Calculated properties

DFT (r2SCAN) gives an In atom (bonded to 4 O and 1 H; to 4 O without the defect; 1.92 Å from the defect) at interstitial H (charge -1; as H on metal; nearest metals In at 1.8 Å, In at 1.9 Å, Zn at 2.6 Å, Ga at 2.8 Å and In at 3.4 Å) in low-density a-InGaZnO4 model with ρ = 5.24 g·cm⁻³ (remark: such values missed their lab check, which had only other elements; a learned potential made the glass; usually not the lowest form at this charge; includes a lasting rearrangement of the glass) a ¹¹⁵In nuclear quadrupole coupling constant (C_Q) of 205 MHz and an electric field gradient asymmetry parameter of 0.34.